r²SCAN+rVV10 predicts that CoNiGe [Pmc21] has a density of states N(E) averaged over approximately E_F ± 0.4 eV of 0.775 states/eV per atom.
PET-OMat-S (machine-learned potential) gives a neutral Mo vacancy defect (site 3 of 5) in WMo14Al [P4/mmm] (32-atom supercell, elemental reference states) a defect formation energy of 3.4 eV.